| Formula | Case | Functional | O-Si bond distance at the defect in the 64-site cell with one k-point [Å] |
|---|---|---|---|
| GaAs | (O$_{\mathrm{As}}$ + Si$_{\mathrm{Ga}}$) complex, Cs geometry, charge q = 0 | PBEsol at r²SCAN's lattice | 1.637 |